- a free-standing (001) film of 6 cation layers cut from polar orthorhombic (Pca21) Hf0.5Zr0.5O2, polar axis c, Hf and Zr in alternate planes, 1×2 cell, with 2 × (OH⁻ added on the positive face and H⁺ added on the negative face), doped with 1 La for Hf and 1 interstitial H per 53 Å² cell, dopants in the outermost cation layer at the polarization's negative face: one-shot HSE06 on r2SCAN+rVV10 orbitals and geometries (remark: not checked against measurements) solution energy relative to hexagonal La2O3, H2O and monoclinic HfO2 -2.076 eV per La
- a free-standing (101) film of 6 cation layers cut from tetragonal (P42/nmc) ZrO2, indexed on a 3.6 × 3.6 × 5.2 Å cell, bare, doped with 2 La for Zr and 1 O vacancy per 45 Å² cell, dopants in the second cation layer: LDA on r2SCAN+rVV10 geometries (remark: not checked against measurements; the doped film is only metastable) La dissolution energy from hexagonal-phase La2O3, with monoclinic ZrO2 as by-product -0.418 eV per La, Δ(E_vac,near − E_vac,far) on doping (faces near to and far from the dopants) -1.15 eV
- substrate-free HfO2 film 6 cation layers thick, cut parallel to the (-111) plane of the monoclinic P21/c crystal, bare slab, 2 La_Hf + 1 V_O per 44 Å² cell, La in the topmost cation layer: LDA on r2SCAN+rVV10 geometries (remark: not checked against measurements) La dissolution energy from hexagonal-phase La2O3, with monoclinic HfO2 as by-product -0.638 eV per La, Δ(E_vac,near − E_vac,far) on doping (faces near to and far from the dopants) -1.63 eV